Computed values

Ni3Ag2Cu2 in C2/m, on the lattice of Pd3Ag2Cu2 by DFT (LDA) => density of states within about 0.2 eV of the Fermi level 1.274 states/eV per atom, largest spin moment on one atom 0.003 μB
Na4Co3IrTe8 in R-3m by DFT-PBEsol => volume 27.6 Å³/atom
Sn3GaN in Cmcm by DFT-r2SCAN => lowest optical phonon at the zone centre (negative if imaginary) -241.3 cm⁻¹
Hf2TiGe2 in P4/mbm by PET-OMat-S (machine-learned potential) => lowest optical phonon at the zone centre (negative if imaginary) 78.61 cm⁻¹
C2F6Zn in P21/c, at 2 GPa by HSE06+D3 => density 3.106 g/cm³, mean distance to the nearest neighbour 1.430 Å, mean distance from the F site to its first shell of neighbours 1.367 Å
Nb8CuNi3Ga12 in R-3m by BEEF-vdW => volume 15.0 Å³/atom
Sr2IrPtGa4 in Amm2, -0.75% biaxial strain in the (001) plane by DFT-r2SCAN => longest distance from Ir to its first shell of neighbours 2.550 Å, strain normal to the (001) plane 0.622 %
Ca3Mg6BiSb2As3 in P31m by DFT-PBEsol => formation energy -0.78 eV/atom
IrCoSi in P4/nmm by DFT-PBEsol => volume 12.2 Å³/atom
Zr4GaSi in I422, at 6 GPa by HSE12 => theoretical band gap 0.00 eV
cubic perovskite potassium niobium oxide, +1% uniaxial strain along [001] by PET-OMAD-S (machine-learned potential) => energy relative to the unstrained cell 1.407 meV/atom, uniaxial stress, positive in tension 3.512 GPa
C12H11Cl3CoN6 in P-1 by PBEsol+DMFT => largest lasting moment of a d shell in the paramagnet 2.837 μB, largest instantaneous moment of a d shell 2.869 μB